the second transition state in the aqueous oxidation of the Si-H bond of Si(OSiH3)(SiH3)(OH)-H (a cluster model of silicon with oxygen) by peracetic acid (3 further explicit waters, etchant at 1 mol/L, multistep oxidation; at this point: H-O forms, Si-H breaks, O-O breaks and H transfer) was studied in ωB97M-V/SMD//B3LYP-D4, where its bond order (Wiberg) of the Si–H linkage to the departing fragment equals 0.59, its charge of the central Si in Knizia's intrinsic atomic orbital scheme equals 1.29 e and its IAO charge q(H) of the leaving atom equals -0.22 e.
Within ωB97M-V/SMD//B3LYP-D4, the second intermediate in the aqueous oxidation of the Si-H bond of Si(SiH3)(OH)2-H (a cluster model of silicon) by peracetic acid (3 further explicit waters, etchant at 1 mol/L, multistep oxidation; at this point: adduct) is found to have a bond order (Wiberg) of the Si–H linkage to the departing fragment of 0.86, a charge of the central Si in Knizia's intrinsic atomic orbital scheme of 1.20 e and an IAO charge q(H) of the leaving atom of -0.21 e.
Within ωB97M-V/SMD//B3LYP-D4, the second transition state in the aqueous cleavage of the Si-H bond of Si(OSiH3)3-H (a cluster model of silicon's native oxide) by HF (3 further explicit waters, etchant at 1 mol/L, associative path; at this point: Si-H breaks and 2 H transfers) is found to have a bond order (Wiberg) of the Si–H linkage to the departing fragment of 0.35, a charge of the central Si in Knizia's intrinsic atomic orbital scheme of 1.83 e and an IAO charge q(H) of the leaving atom of -0.29 e.
Within ωB97M-V/SMD//B3LYP-D4, the first transition state in the aqueous cleavage of the Si-H bond of Si(OSiH3)3-H (a cluster model of silicon's native oxide) by HO2⁻ (keeping its O-O bond) (3 further explicit waters, etchant at 1 mol/L, associative path; at this point: Si-O forms) is found to have a bond order (Wiberg) of the Si–H linkage to the departing fragment of 0.85, a charge of the central Si in Knizia's intrinsic atomic orbital scheme of 1.64 e, an IAO charge q(H) of the leaving atom of -0.19 e and a WBI(Si–O, forming) of 0.11.
Within ωB97M-V/SMD//B3LYP-D4, the intermediate in the aqueous cleavage of the Si-H bond of Si-H at a corner of a ten-atom cage cut from silicon and capped with H, as on a (111) face (a cluster model of silicon) by water (3 further explicit waters, in pure water, associative path; at this point: adduct) is found to have a bond order (Wiberg) of the Si–H linkage to the departing fragment of 0.89, a charge of the central Si in Knizia's intrinsic atomic orbital scheme of 0.42 e, an IAO charge q(H) of the leaving atom of -0.15 e and a Si–O Wiberg index for the newly created bond of 0.39.
Within ωB97M-V/SMD//B3LYP-D4, the first transition state in the aqueous cleavage of the Si-H bond of SiH(SiH3)2-H (a cluster model of silicon) by OH⁻ (2 further explicit waters, etchant at 1 mol/L, associative path; at this point: Si-O forms) is found to have a bond order (Wiberg) of the Si–H linkage to the departing fragment of 0.94, a charge of the central Si in Knizia's intrinsic atomic orbital scheme of 0.29 e, an IAO charge q(H) of the leaving atom of -0.14 e and a WBI(Si–O, forming) of 0.17.
the first transition state in the aqueous oxidation of the Si-H bond of Si(SiH3)F2-H (a cluster model of silicon) by H2O2 (3 further explicit waters, etchant at 1 mol/L, multistep oxidation; at this point: Si-O forms and H transfer) was studied in ωB97M-V/SMD//B3LYP-D4, where its bond order (Wiberg) of the Si–H linkage to the departing fragment equals 0.87, its charge of the central Si in Knizia's intrinsic atomic orbital scheme equals 1.31 e, its IAO charge q(H) of the leaving atom equals -0.21 e and its WBI(Si–O, forming) equals 0.39.
the first transition state in the aqueous cleavage of the Si-H bond of Si(OSiH3)(SiH3)(OH)-H (a cluster model of silicon with oxygen) by OH⁻ (3 further explicit waters, etchant at 1 mol/L, associative path; at this point: Si-O forms and 2 H transfers) was studied in ωB97M-V/SMD//B3LYP-D4, where its bond order (Wiberg) of the Si–H linkage to the departing fragment equals 0.86, its charge of the central Si in Knizia's intrinsic atomic orbital scheme equals 1.24 e, its IAO charge q(H) of the leaving atom equals -0.20 e and its WBI(Si–O, forming) equals 0.06.
the second transition state in the aqueous oxidation of the Si-H bond of Si(OSiH3)3-H (a cluster model of silicon's native oxide) by HOCl (3 further explicit waters, etchant at 1 mol/L, multistep oxidation; at this point: H-O forms, Si-H breaks and O-Cl breaks) was studied in ωB97M-V/SMD//B3LYP-D4, where its bond order (Wiberg) of the Si–H linkage to the departing fragment equals 0.55, its charge of the central Si in Knizia's intrinsic atomic orbital scheme equals 1.68 e and its IAO charge q(H) of the leaving atom equals -0.19 e.